{"formula": "Fm-3m LiBr(110) on R-3m KPrO2(10-14)", "xc": "r2SCAN+rVV10", "work of separation [J/m^2]": 0.499, "shortest nearest-neighbor distance across the interface [angstrom]": 1.84, "interfacial dipole energy [eV]": 1.26}
{"formula": "Au(100) (Fm-3m) deposited on W(100) (Im-3m), lattice match 3", "xc": "r2SCAN+rVV10", "work of separation [J/m^2]": 3.64, "shortest nearest-neighbor distance across the interface [angstrom]": 2.65, "ΔΦ (Au relative to W) [eV]": 0.701}
{"formula": "CaO(100) (Fm-3m) deposited on Sc2O3(100) (Ia-3)", "xc": "r2SCAN+rVV10", "work of separation [J/m^2]": 1.36, "shortest nearest-neighbor distance across the interface [angstrom]": 1.98, "interfacial dipole energy [eV]": -0.116}
{"formula": "Er2O2Se(0001) (P-3m1) deposited on Ag2O3(010) (Fdd2)", "xc": "r2SCAN+rVV10", "work of separation [J/m^2]": 1.87, "shortest nearest-neighbor distance across the interface [angstrom]": 2.08, "interfacial dipole energy [eV]": -1.63}
{"formula": "ScSe(100) (Fm-3m) deposited on Sb(0001) (R-3m), lattice match 2", "xc": "r2SCAN+rVV10", "work of separation [J/m^2]": 0.660, "shortest nearest-neighbor distance across the interface [angstrom]": 3.05, "ΔΦ (ScSe relative to Sb) [eV]": -1.11}
{"formula": "ZrSiO4(100) (I41/amd) deposited on CaF2(111) (Fm-3m)", "xc": "r2SCAN+rVV10", "work of separation [J/m^2]": 0.972, "shortest nearest-neighbor distance across the interface [angstrom]": 2.06, "interfacial dipole energy [eV]": 0.822}
{"formula": "RuB2(100) (Pmmn) deposited on Y2SiO5(11-1) (C2/c)", "xc": "r2SCAN+rVV10", "remark": "this method failed a lab check: work of separation", "work of separation [J/m^2]": 1.30}
{"formula": "Pm-3m KMgF3(100) on Fm-3m LiBr(100)", "xc": "r2SCAN+rVV10", "work of separation [J/m^2]": 0.470, "shortest nearest-neighbor distance across the interface [angstrom]": 2.83, "interfacial dipole energy [eV]": -0.0548}
{"formula": "P63/mmc TaS2(0001) on Pnma ZrPtGe(001)", "xc": "r2SCAN+rVV10", "work of separation [J/m^2]": 1.39, "shortest nearest-neighbor distance across the interface [angstrom]": 2.36, "ΔΦ (TaS2 relative to ZrPtGe) [eV]": 1.64}
{"formula": "IrO2(100) (P42/mnm) deposited on Hf5Al3N(10-10) (P63/mcm)", "xc": "r2SCAN+rVV10", "work of separation [J/m^2]": 6.36, "shortest nearest-neighbor distance across the interface [angstrom]": 1.77, "ΔΦ (IrO2 relative to Hf5Al3N) [eV]": 1.59}
{"formula": "P63/mmc C(0001) on P63mc GaN(10-10), fit 3", "xc": "r2SCAN+rVV10", "remark": "this method failed a lab check: work of separation", "work of separation [J/m^2]": 0.418}
{"formula": "Si3N4(10-10) (P63/m) deposited on GeSb2Te4(0001) (R-3m)", "xc": "r2SCAN+rVV10", "work of separation [J/m^2]": 0.771, "shortest nearest-neighbor distance across the interface [angstrom]": 2.18, "interfacial dipole energy [eV]": 1.94}
{"formula": "TiN(100) (Fm-3m) deposited on ZrO2(110) (P21/c)", "xc": "r2SCAN+rVV10", "remark": "this method failed a lab check: work of separation", "work of separation [J/m^2]": 1.32}
{"formula": "R-3m GaGeTe(0001) on P-3m1 La2O3(0001), fit 3", "xc": "r2SCAN+rVV10", "work of separation [J/m^2]": 0.298, "shortest nearest-neighbor distance across the interface [angstrom]": 3.33, "interfacial dipole energy [eV]": -0.0268}
{"formula": "P63mc PbI2(0001) [4H polytype] on R-3 Te4O9(0001)", "xc": "r2SCAN+rVV10", "work of separation [J/m^2]": 0.223, "shortest nearest-neighbor distance across the interface [angstrom]": 3.47, "interfacial dipole energy [eV]": 0.0160}
{"formula": "P63/mmc NiSb(10-10) on R-3c Al2O3(11-23)", "xc": "r2SCAN+rVV10", "remark": "this method failed a lab check: work of separation", "work of separation [J/m^2]": 0.713}
{"formula": "Al(100) (Fm-3m) deposited on In2O3(110) (Ia-3)", "xc": "r2SCAN+rVV10", "remark": "this method failed a lab check: work of separation", "work of separation [J/m^2]": 2.17}
{"formula": "Ta2B(001) (I4/mcm) deposited on BeTe(100) (F-43m)", "xc": "r2SCAN+rVV10", "remark": "this method failed a lab check: work of separation", "work of separation [J/m^2]": 2.05}
{"formula": "Pt(100) (Fm-3m) deposited on TaON(111) (P21/c)", "xc": "r2SCAN+rVV10", "remark": "this method failed a lab check: work of separation", "work of separation [J/m^2]": 2.09}
{"formula": "Cu(100) (Fm-3m) deposited on Y2BiO2(103) (I4/mmm)", "xc": "r2SCAN+rVV10", "work of separation [J/m^2]": 1.60, "shortest nearest-neighbor distance across the interface [angstrom]": 2.05, "ΔΦ (Cu relative to Y2BiO2) [eV]": 0.944}
{"formula": "Th(111) (Fm-3m) deposited on TiN(100) (Fm-3m)", "xc": "r2SCAN+rVV10", "work of separation [J/m^2]": 2.19, "shortest nearest-neighbor distance across the interface [angstrom]": 2.52, "ΔΦ (Th relative to TiN) [eV]": 0.818}
{"formula": "Sb(0001) (R-3m) deposited on HgF2(111) (Fm-3m), lattice match 3", "xc": "r2SCAN+rVV10", "remark": "this method failed a lab check: work of separation", "work of separation [J/m^2]": 0.833}
{"formula": "Fm-3m LaMg3(111) on P63/mmc WS2(0001)", "xc": "r2SCAN+rVV10", "remark": "this method failed a lab check: work of separation", "work of separation [J/m^2]": 1.06}
{"formula": "Cmc21 Si2N2O(010) on Pm-3m BaSnO3(100)", "xc": "r2SCAN+rVV10", "work of separation [J/m^2]": 2.27, "shortest nearest-neighbor distance across the interface [angstrom]": 1.66, "interfacial dipole energy [eV]": 1.91}
{"formula": "Fe(100) (Im-3m) deposited on K2Te(111) (Fm-3m), lattice match 2", "xc": "r2SCAN+rVV10", "remark": "this method failed a lab check: work of separation", "work of separation [J/m^2]": 0.431}
{"formula": "MgF2(100) (P42/mnm) deposited on Ge(100) (Fd-3m)", "xc": "r2SCAN+rVV10", "work of separation [J/m^2]": 0.390, "shortest nearest-neighbor distance across the interface [angstrom]": 2.12, "interfacial dipole energy [eV]": 0.448}
{"formula": "LaOCl(001) (P4/nmm) deposited on Cu2CdGeSe4(001) (I-42m)", "xc": "r2SCAN+rVV10", "work of separation [J/m^2]": 0.431, "shortest nearest-neighbor distance across the interface [angstrom]": 2.69, "interfacial dipole energy [eV]": -0.00918}
{"formula": "Fm-3m ThSe(100) on F-43m AlSb(110)", "xc": "r2SCAN+rVV10", "remark": "this method failed a lab check: work of separation", "work of separation [J/m^2]": 1.02}
{"formula": "HfO2(101) (P42/nmc) deposited on MoTe2(0001) (P63/mmc)", "xc": "r2SCAN+rVV10", "work of separation [J/m^2]": 0.499, "shortest nearest-neighbor distance across the interface [angstrom]": 3.29, "interfacial dipole energy [eV]": 0.559}
{"formula": "CaF2(111) (Fm-3m) deposited on K2MgH4(001) (I4/mmm)", "xc": "r2SCAN+rVV10", "work of separation [J/m^2]": 0.228, "shortest nearest-neighbor distance across the interface [angstrom]": 2.71, "interfacial dipole energy [eV]": 0.311}
{"formula": "Pnma CuSbS2(001) on C2/c LuNbO4(110)", "xc": "r2SCAN+rVV10", "work of separation [J/m^2]": 0.830, "shortest nearest-neighbor distance across the interface [angstrom]": 2.16, "interfacial dipole energy [eV]": 0.957}
{"formula": "Pnma Ir2Si(001) on Fd-3m Si(110), fit 2", "xc": "r2SCAN+rVV10", "remark": "this method failed a lab check: work of separation", "work of separation [J/m^2]": 3.86}